Computed values

With HSE06 ΔSCF on r2SCAN+rVV10 geometries, we obtain for a C atom (in C9H24N3Zr; bonded to 3 H and N; one of 3 alike) of the adsorbed product of the step O-H* + Zr(NEtMe)4 → O-Zr(NEtMe)3* + HNEtMe on hydroxylated α-Al2O3(0001), with 15.3 bridging OH per nm² (coverage 0.73 per nm²) (remark: its lab check passed, but had no case like this; the product may have lower forms) a C 1s core-level binding energy (CLBE, from the surface's pre-adsorption vacuum level, aligned to one measured peak) of 289.36 eV. Calculations on a C atom (in C2H6Al; bonded to 3 H and Al; C-Al 1.98 Å) of the adsorbed product of the step O-H* + AlMe3 → O-AlMe2* + CH4 on hydroxylated monoclinic (1̄11) HfO₂ with surface densities of 2.3 × 10¹⁴ cm⁻² terminal OH, 2.3 × 10¹⁴ cm⁻² bridging OH and 2.3 × 10¹⁴ cm⁻² H₂O (coverage 0.76 per nm²) with PBEsol ΔSCF on r2SCAN+rVV10 geometries (remark: its lab check passed, but had no case like this; the product may have lower forms) yield a C 1s core-level binding energy (CLBE, from the surface's pre-adsorption vacuum level, aligned to one measured peak) of 288.23 eV.